Task: estimate the optB88-vdW//rev-vdW-DF2 result for CH₃CH(CH₃)OH* → CH₃C(CH₃)OH* + H* on Ru(0001) with 1.3 2,3-dimethylbutadiene molecules per nm² preadsorbed (1.59 nm² cell, dmbd: 2,3-dimethylbutadiene) (remark: the same calculation in rev-vdW-DF2 missed its lab check on clean surfaces' barriers; any barrier to entering the layer is left out).
Answer: energy of the transition state relative to the gas-phase reactant -0.05 eV

Q: What does r2SCAN+rVV10//rev-vdW-DF2 give for bond cleavage in H₂O₂* yielding OOH* and H* on the (110) facet of Mo after preadsorption of 2.3 C5H4Et per nm² (lateral cell area: 1.75 nm²) (remark: the same calculation in rev-vdW-DF2 missed its lab check on clean surfaces' barriers; any barrier to entering the layer is left out; only an estimate, as no saddle converged; the top lies below the separated reactants or products)?
A: The energy of the transition state relative to the gas-phase reactant is -0.71 eV.